scalar-relativistic r2SCAN predicts that a pair of neutral H and Mg atoms in vacuum (lowest-energy state found, with respect to the isolated atoms) (remark: not checked against measurements) has a V(r = 1.2 Å) of 0.821 eV, a V(r = 1.3 Å) of -0.233 eV and a V(r = 1.4 Å) of -0.908 eV.

PBE0-D3(BJ)//ωB97X-D3(BJ) predicts that the gas-phase dissociative electron attachment e⁻ + SnMe3(OH) → SnMe3⁻ + OH (remark: not checked against measurements) has a thermochemical onset at 0 K of 2.47 eV.

DFT-r2SCAN predicts that substitutional Ir on the Rh site at the (111) intrinsic stacking fault in cubic Rh (rhodium metal) [Fm-3m, #225] (remark: not checked against measurements) has an E_seg at the site nearest the fault plane, negative for binding of 0.017 eV and a ΔE_seg (most favorable site near the fault, negative = segregation favored) of 0.000 eV.

DFT-r2SCAN gives an In atom (bonded to 5 O at 2.05 to 2.30 Å) in amorphous InGaZnO4 of low density (5.53 g/cm³) (defect-free, quenched sample 6) (remark: such values missed their lab check, which had only other elements; a learned potential made the glass) a ¹¹⁵In quadrupolar coupling constant C_Q of 191 MHz and a η (EFG) of 0.57.

DFT-r2SCAN gives interstitial H in amorphous Ga-Zn oxide (Ga:Zn = 5:1) (charge -1, with H bonded to Ga at 1.55 Å, Zn at 2.06 Å, and 2.30 Å from the nearest O) (remark: a learned potential made the glass; this method's wavenumbers just missed their lab check) a maximum harmonic vibrational wavenumber of H of 2028 cm^-1 and a Bader charge on H of -0.42 e.

G0W0@r2SCAN + r2SCAN+rVV10 relaxation energies predicts that Al_i in hexagonal cadmium sulphide (remark: a lower state may be missing; the guest may have taken a host atom's site; an unsure finite-size correction; a charge may not be stable; not converged with the cell's size; not checked against measurements) has a (2+/3+) charge transition level above the VBM of 1.61 eV.

RPBE//r2SCAN+rVV10 gives the etch step *WOF + *F → WOF2(g) (the W is an adatom, and takes F from the terrace) on W(110) with its terrace covered by 8.0 F per nm² (1.13 nm² supercell) (remark: not checked against measurements; a structure isn't fully relaxed; its electronic state is in doubt; other bonds change too; the open-shell product is less sure) an energy change of reaction through to fully separated products of 2.71 eV and an E_des of the product from its lowest-energy adsorbed state found of 2.61 eV.

RPBE//r2SCAN+rVV10 gives the reaction Hf* + 4 Cl* + Htfac(g) → Hf vacancy + HfCl3(tfac)(g) + HCl(g) (tfac = trifluoroacetylacetonate) at a top Hf atom (originally bonded to 4 O and 3 Cl) on chlorinated monoclinic HfO2(-111), with 9.2 Cl per nm² (1.31 nm² cell) (remark: r2SCAN+rVV10 missed its lab check on which materials etch; includes the strain of a crowded layer; may include a rearrangement of the surface) an overall reaction energy, normalised to the number of atoms removed of -2.39 eV.